Simulation summary

- GaSi4As (P212121), (014) surface: r2SCAN meta-GGA surface energy 1.14 J/m²
- monoclinic K₂ZnSiS₄ (C2/c), (100) facet: r2SCAN meta-GGA surface energy 0.14 J/m²
- monoclinic AgMgBeAlTe₄ (Pc), (100) facet: r2SCAN meta-GGA surface energy 0.32 J/m²
- orthorhombic Ca₂Au₅Zn₅ (Pmmm), (010) facet: r2SCAN meta-GGA surface energy 0.97 J/m²
- tetragonal GaSn₉ (I4̄), (231) facet: r2SCAN meta-GGA surface energy 0.69 J/m²
- SrBeSi (P63/mmc), (20-23) surface: r2SCAN meta-GGA surface energy 1.05 J/m²
- Cs2RbTa3O6(BO3)2 (Amm2), (001) surface: r2SCAN meta-GGA surface energy 0.64 J/m²
- Ti2Nb3Cu2 (I4/mmm), (107) surface: r2SCAN meta-GGA surface energy 2.09 J/m²